At the r²SCAN+rVV10 level, a C atom (bonded to 3 H and Al, and to Ti of the surface) of intact adsorbed AlMe3 on clean anatase TiO₂(101) surface (surface coverage 0.86 nm⁻²) shows a distance from C to its nearest bonded H neighbour of 1.09 Å, a largest bonded C–H distance of 1.10 Å, a C–Al bond length of 2.11 Å, a C–Ti bond length to the surface of 2.37 Å and a z coordinate relative to the highest non-hydrogen atom of the slab without adsorbate of 1.6 Å. According to r²SCAN+rVV10, a C atom (in C8H13Pt; bonded to 3 H and C) of reacted Pt(MeCp)Me3 (split into C8H13Pt (on Ga and N) and CH3 (on Ga)) on bare, unpassivated (10-10) GaN (surface coverage 1.01 nm⁻²) (remark: other products may be lower) has a distance from C to its nearest bonded H neighbour of 1.09 Å, a largest bonded C–H distance of 1.10 Å, a bond length d(C-C) of 1.55 Å and a z coordinate relative to the highest non-hydrogen atom of the slab without adsorbate of 2.3 Å.